Simulation summary

Within DFT (PBE), Pb2LaNbO6 [Pmm2] (remark: doubtful) is found to have a hole mass (harmonic mean over directions) of 1.008 m_e.

SrAl2ZrO6 [P4/mmm] was studied in DFT (PBEsol), where its hole mass (harmonic mean over directions) equals 0.773 m_e.

Within r2SCAN+D3(BJ), In3GaTeSe3 [Pm] (-2.25% biaxial strain in the (001) plane, other dimensions held) is found to have a hole mass (harmonic mean over directions) of 0.262 m_e, an energy relative to the unstrained cell of 9.450 meV/atom and a mean in-plane stress, positive in tension of -2.318 GPa.

Within GFN1-xTB (tight binding), WMo3Se8 [Pmm2] ((010) plane strained biaxially by -1.5%) (remark: doubtful: it relaxed to a cell whose proportions differ from the given one's by over 8%) is found to have a hole mass (harmonic mean over directions) of 1.132 m_e, an energy relative to the unstrained cell of 4.868 meV/atom and a mean in-plane stress, positive in tension of -2.645 GPa.